First-principles data

crystal & space group & case & functional & remark & result \\
\hline
monoclinic LaYSc$_2$O$_8$ & Cm & - & SevenNet-0 (machine-learned potential) & - & bulk modulus K 121 GPa \\
EuNiSi2 & Cmcm & - & PBEsol & not the ground state & volume per atom 17 A^3/atom \\
rhombohedral MgPt$_3$O$_8$ & R$\bar{3}$m & isolated sheet, 2 ML & LDA & - & energy of cleavage 0.2 J/m² \\
AlB2-type ZrB$_2$ & P6/mmm & substitutional Pb impurity at the Zr site (Pb$_{\mathrm{Zr}}$), site fraction 1/8 & SOGGA & - & density of states within about 0.4 eV of the Fermi energy 0.153 states/eV per atom \\
orthorhombic ordered Cd$_{0.75}$Hg$_{0.25}$S$_{0.75}$Se$_{0.25}$ & Amm2 & neutral antisite Hg on the Se sublattice (Hg$_{\mathrm{Se}}$), 32-site supercell & HSE06 & doubtful: the moment doesn't fit the electron count, so bands are partly filled on this k-mesh & calculated largest E$_g$ near the Fermi energy 1.510 eV; calculated energy of the lowest unoccupied state relative to the highest occupied state 0.000 eV; net spin magnetisation per cell 1.5 μ_B; max. atomic spin moment m$_s$ 0.165 μ_B \\
triclinic ordered Sn$_{1.5}$Ge$_{1.5}$Cl$_8$ & P1 & - & r2SCAN+rVV10 & - & mean Ge–neighbor distance (3 nearest neighbors) 2.289 Å \\
orthorhombic YCrO$_3$ & - & (001)-oriented surface, 7.8 Å thick & r2SCAN & not the ground state & magnetization M 0.6 μ_B/atom \\
monoclinic HfSn$_3$O$_8$ & P2 & neutral Cu at an interstitial site (Cu$_{\mathrm{i}}$), pure-element reservoirs, 24-atom supercell & N12 & doubtful: it includes the strain energy of another functional's geometry & formation energy 3.6 eV \\
monoclinic Ca$_2$MnSbO$_6$ & P2$_1$/m & substitutional Cd impurity at the Mn site (Cd$_{\mathrm{Mn}}$), site fraction 1/4 & r2SCAN & not the ground state & calculated largest E$_g$ near the Fermi energy 0.269 eV; calculated energy of the lowest unoccupied state relative to the highest occupied state 0.000 eV \\
cubic RhPd$_3$ & Pm$\bar{3}$m & neutral antisite Pd on the Rh sublattice (Pd$_{\mathrm{Rh}}$), 32-site supercell & HSE12s & - & density of states within about 0.4 eV of the Fermi energy 1.030 states/eV per atom \\
orthorhombic Sc$_4$AsBi$_3$ & Cmmm & neutral vacant Bi site (Va$_{\mathrm{Bi}}$) (site 1 of 2), 32-site supercell & PBEsol & - & density of states within about 0.4 eV of the Fermi energy 0.425 states/eV per atom \\
LaRhIn & P-62m & (10-10) surface, 6.5 Å film & r2SCAN & - & average distance from each atom to its closest neighbor 2.817 Å; distance between the top and bottom atomic planes of the slab 5.190 Å; shortest interatomic distance d$_{min}$ 2.731 Å \\